* Ti₂CSi (space group P6₃/mmc, hexagonal): PET-OMAD-S (machine-learned potential) (remark: without LO-TO splitting) ω_max(Γ) 649 1/cm